compound & symmetry & system & method & result \\
\hline
Lu2CuN3 & Immm & on the lattice of La2CuN3 & PBEsol+U & density of states N(E) averaged over approximately E$_{F}$ ± 0.2 eV 0.536 states/eV per atom \\
Ba$_{3}$Ca$_{2}$Nb$_{4}$O$_{15}$ & P3m1, trigonal & - & SevenNet-0+D3(BJ) (machine-learned potential) & atomic volume 14.1 Å3/atom \\
L12 Ni$_{3}$Sn & - & +1.2% [001] uniaxial strain & PET-OMat-S (machine-learned potential) & strain energy per atom 0.858 meV atom⁻¹; stress along the uniaxial loading direction (positive for tension) 1.788 GPa \\
infinite-layer NdNiO$_{2}$ & - & - & optPBE-vdW & density of states N(E) averaged over approximately E$_{F}$ ± 0.2 eV 1.868 states/eV per atom; average Fermi velocity 0.869 10⁵ m/s; spin polarization around the Fermi energy 83.34 %; largest on-site spin moment 3.020 μB \\
Zr$_{2}$Pd$_{2}$InP & I-42d, tetragonal & biaxially strained by +2.25% in the (100) plane, cell otherwise fixed & DFT-r2SCAN & E$_{onset}$ (α = 10 μm⁻¹) 1.284 eV; reflectivity at 589 nm 50.95 %; RI at 589 nm 4.718; absorption index k at 589 nm 2.404; RI at 193 nm 1.851; absorption index k at 193 nm 2.556 \\
ZrV$_{2}$WN$_{2}$ & Pmma, orthorhombic & - & PET-MAD-S 1.6 (machine-learned potential) & atomic volume 11.8 Å3/atom \\
Cu$_{4}$PtNi & Pm, monoclinic & - & DFT-PBEsol & density of states N(E) averaged over approximately E$_{F}$ ± 0.4 eV 0.591 states/eV per atom \\
Hf$_{2}$Fe$_{2}$In & P4/mbm, tetragonal & at the lattice parameters of Ti$_{2}$Fe$_{2}$In & DFT-PBEsol & magnetic moment 0.44 μ_B/atom \\
Lu$_{2}$CN$_{2}$O$_{2}$ & P6$_{3}$/mmc, hexagonal & at the lattice parameters of In$_{2}$CN$_{2}$O$_{2}$ & DFT-PBEsol & harmonic mean of the directional hole effective masses 2.067 m_e; arithmetic mean of the Voigt and Reuss shear moduli 25.59 GPa; isotropic Young's modulus in the Voigt–Reuss–Hill (VRH) scheme 72.95 GPa; elastic stiffness c11 232.7 GPa; elastic stiffness c12 128.9 GPa \\
ordered Sr$_{0.8}$Ba$_{0.2}$S & I4/mmm, tetragonal & - & DFT-PBEsol & atomic volume 27.8 Å3/atom \\
Ti$_{2}$Pt$_{3}$S$_{4}$Se$_{6}$ & P3m1, trigonal & - & r2SCAN+D3(BJ) & density of states N(E) averaged over approximately E$_{F}$ ± 0.4 eV 0.265 states/eV per atom \\
ordered Cd$_{0.25}$Zn$_{0.75}$O & P-4m2, tetragonal & -0.75% equibiaxial strain in (001) & DFT-r2SCAN & median energy of optical transitions 5.214 eV; strain energy per atom 0.327 meV atom⁻¹; half-trace of the in-plane stress tensor (compression negative) -0.569 GPa \\